A (11-20)-oriented surface of MnFe (space group P-6m2, No. 187) (4.9 Å film) was studied in N12 (remark: doubtful), where its total magnetic moment per atom equals 0.97 μB per atom.

A (11-20)-oriented surface of KGeVCl₆ (space group P312, No. 149) (13.0 Å film) was studied in DFT-PBEsol, where its total magnetic moment per atom equals 0.22 μB per atom.

The (100) surface of TaCo5 (space group Cmmm) (3.6 Å film) was studied in DFT-r2SCAN, where its total magnetic moment per atom equals 1.27 μB per atom.

A (100)-oriented surface of Mn₃Ga₂Al₂ (space group C2/m, No. 12) (8.1 Å film) was studied in DFT (LDA), where its total magnetic moment per atom equals 1.22 μB per atom.

Within DFT-r2SCAN, a sheet of CoTeMoO6 (space group P21212) (1 layer) (remark: not the ground state) is found to have a total magnetic moment per atom of 0.33 μB per atom.

A sheet of Co3NiO8 (space group R-3m) (1 layer) was studied in DFT (LDA), where its total magnetic moment per atom equals 0.24 μB per atom.

Within DFT-r2SCAN, a (10-11) slab of Fe₃SnGe (about 8 Å thick (on the ordered crystal's own axes), with Ru for the outermost Fe) is found to have a total magnetic moment per atom of 1.21 μB per atom.

Within DFT-PBEsol, a (0001)-oriented surface of Fe₄Co₃ (space group R-3m, No. 166) (17.0 Å film) is found to have a total magnetic moment per atom of 2.27 μB per atom.